Calculated properties

According to HSE12s, In substituting for Mg in MgTiZn (space group #129) (1 in 8) has a density of states within about 0.4 eV of the Fermi level of 0.538 states/eV per atom.

At the HSE06 hybrid DFT level, Ga substituting for Sn (site 4 of 6) in AuCuInSn3 (space group #156) (1 in 18) shows a density of states within about 0.4 eV of the Fermi level of 0.334 states/eV per atom.

At the r2SCAN+SOC level, a neutral La vacancy (next to 1 As, 2 Ge and 3 S) in La4GeAsS2 (space group P2/m) (32-atom cell) shows a density of states within about 0.4 eV of the Fermi level of 0.293 states/eV per atom.

According to HSEsol, A15 Nb3Pb (space group #223) has a density of states within about 0.4 eV of the Fermi level of 0.949 states/eV per atom.

According to DFT (PBEsol), NbAu6Zn (space group #123) has a density of states within about 0.4 eV of the Fermi level of 0.819 states/eV per atom.

At the r2SCAN meta-GGA level, Al substituting for Ga (site 2 of 2) in VGa3 (space group #139) (1 in 27) shows a density of states within about 0.4 eV of the Fermi level of 0.235 states/eV per atom.

According to DFT (PBEsol), a neutral Ta vacancy defect (site 3 of 3) in Ta6NbWC8 (space group #71) (32-atom cell) has a density of states within about 0.4 eV of the Fermi level of 0.320 states/eV per atom.

At the HSE06 hybrid DFT level, Ba2SbTe5 (space group I4mm) shows a density of states within about 0.4 eV of the Fermi level of 0.172 states/eV per atom.

At the OFR2 level, Bi substituting for Hf (15-fold site) in Hf3AlN (space group #63) (1 in 18) shows a density of states within about 0.4 eV of the Fermi level of 0.503 states/eV per atom.

According to r2SCAN meta-GGA, BaAl4 (space group #139) has a density of states within about 0.4 eV of the Fermi level of 0.261 states/eV per atom.

At the v2-sregTM level, a neutral vanadium vacancy defect in VIrO5 (space group #15) (28-atom cell) shows a density of states within about 0.4 eV of the Fermi level of 0.400 states/eV per atom, a spin polarisation near the Fermi level of 19.82 %, a net spin moment of the cell of 3.064 μB and a largest spin moment on one atom of 0.674 μB.

At the BEEF-vdW level, neutral O in an interstitial position in Zr8CN7 (space group #123) (32-atom cell) shows a density of states within about 0.4 eV of the Fermi level of 0.278 states/eV per atom.

According to HSE06 hybrid DFT, La3InO3 (space group C2/m) (remark: doubtful) has a density of states within about 0.4 eV of the Fermi level of 0.164 states/eV per atom.

According to r2SCAN+rVV10, Zn substituting for Al (11-fold site) in Pt2Al3 (space group #164) (1 in 27) has a density of states within about 0.4 eV of the Fermi level of 0.186 states/eV per atom.

According to HSEsol, Sc substituting for Hf (10-fold site) in Hf3Te2 (space group I4/mmm) (1 in 15) has a density of states within about 0.4 eV of the Fermi level of 0.421 states/eV per atom.

At the r2SCAN meta-GGA level, Sn substituting for Al in Sr3ZrAl2O9 (space group #164) (1 in 4) shows a density of states within about 0.4 eV of the Fermi level of 0.499 states/eV per atom.

According to HSE06 hybrid DFT, a neutral Ge vacancy defect in YCoGe (space group #129) (24-atom cell) has a density of states within about 0.4 eV of the Fermi level of 0.391 states/eV per atom.

At the r2SCAN+SOC level, Li substituting for Ga in Ta5Ga2C3 (space group #166) (1 in 8) shows a density of states within about 0.4 eV of the Fermi level of 0.301 states/eV per atom.

According to DFT (PBEsol), BaY2S3 (space group #164) has a density of states within about 0.4 eV of the Fermi level of 0.366 states/eV per atom.

At the HSE06 hybrid DFT level, Pb substituting for Bi in Pd6CuBi (space group P4/mmm) (1 in 4) shows a density of states within about 0.4 eV of the Fermi level of 0.619 states/eV per atom.

At the DFT-LDA level, PuNiC2 (space group #38) shows a density of states within about 0.4 eV of the Fermi level of 1.581 states/eV per atom, a spin polarisation near the Fermi level of 75.99 % and a largest spin moment on one atom of 4.863 μB.

According to DFT-LDA, V5CAs3 (space group P63/mcm) has a density of states within about 0.4 eV of the Fermi level of 0.887 states/eV per atom.

According to LAK, La4Ag6CuNi (space group Fmm2) has a density of states within about 0.4 eV of the Fermi level of 0.691 states/eV per atom.

At the DFT-LDA level, La5Sn3Br (space group #193) shows a density of states within about 0.4 eV of the Fermi level of 0.813 states/eV per atom.